Computed values

tetragonal Ba2Ta8O11 [I4/mmm] was studied in DFT-r2SCAN, where its formation energy equals -2.52 eV/atom. tetragonal BaMg12 [I4/mmm] was studied in r2SCAN+rVV10, where its formation energy equals -0.04 eV/atom. V7Os [I4/mmm] was studied in DFT-r2SCAN, where its formation energy equals -0.23 eV/atom. BaRh2Si2 [P21/c] was studied in DFT-r2SCAN, where its formation energy equals -0.96 eV/atom. GaAl4Sb5 [R3m] was studied in r2SCAN+rVV10, where its formation energy equals -0.23 eV/atom. Within DFT-PBEsol, hexagonal Ti2Ge [P-62m] is found to have a formation energy of -0.68 eV/atom. Within DFT-r2SCAN, tetragonal HfCo2B2 [I4/mmm] is found to have a formation energy of -0.63 eV/atom. Within DFT-r2SCAN, cubic NaBa2OsO6 [Fm-3m] is found to have a formation energy of -2.21 eV/atom. Within rev-vdW-DF2, 3R-NbSe2 is found to have a formation energy of -0.87 eV/atom. Within r2SCAN+rVV10, orthorhombic K2Hg3Ge2Se8 [Aea2] is found to have a formation energy of -0.60 eV/atom. Within DFT-r2SCAN, monoclinic NiIrO4 [P2/c] is found to have a formation energy of -0.91 eV/atom. Within DFT-r2SCAN, orthorhombic Ti4AlN2 [Cmcm] is found to have a formation energy of -1.29 eV/atom. Within r2SCAN+rVV10, rhombohedral NaTmS2 [R-3m] is found to have a formation energy of -2.17 eV/atom. monoclinic ZrVO4 [P2/c] was studied in r2SCANh, where its formation energy equals -3.24 eV/atom. Within DFT-PBEsol, tetragonal W2CuAl5 [P-4m2] is found to have a formation energy of -0.16 eV/atom. potarite (PdHg) was studied in DFT (LDA), where its formation energy equals -0.27 eV/atom. As measured, it has a formation enthalpy of -11.3 kcal/mol. monoclinic Sr5Ge2N6 [C2/c] was studied in DFT-r2SCAN, where its formation energy equals -0.81 eV/atom. tetragonal Pb18ZrTiO22 [I4] was studied in HSE06+D3, where its formation energy equals -1.38 eV/atom. monoclinic Ba7Ca(O2)8 [Cm] was studied in PBE0, where its formation energy equals -1.92 eV/atom. Within DFT-r2SCAN, tetragonal Fe2Al3 [I4/mmm] is found to have a formation energy of -0.20 eV/atom. Within DFT-r2SCAN, orthorhombic AgZnInSe3 [C222_1] is found to have a formation energy of -0.62 eV/atom. Within DFT-r2SCAN, ZrSb [Cmcm] is found to have a formation energy of -0.81 eV/atom. tetragonal Li10SiP2S12 [P4_2mc] was studied in DFT-HSE06, where its formation energy equals -1.10 eV/atom. Within r2SCANh, cubic Hg3BeTe4 [P-43m] is found to have a formation energy of -0.28 eV/atom.